We ran r²SCAN + transition-state theory with a kT/h prefactor on a regular Al–O bond near the a-Al₂O₃/β-Ga₂O₃(-201) interface (1.1 Å into the amorphous Al2O3 from interface 2, total charge 0, reaction: Al-O + H2 → Al-H + H-O) (remark: one path at one site in one model; not checked against measurements) and found that its log10 of the ZPE-corrected forward rate constant in s⁻¹ at 125 °C is -1.9 and its log10 of the ZPE-corrected forward rate constant in s⁻¹ at 400 °C is 4.4. We ran DFT-r2SCAN on Al diffusion in bulk hcp Ru (remark: this method missed its lab check) and found that its activation enthalpy of diffusion, including any defect formation enthalpy is 4.75 eV.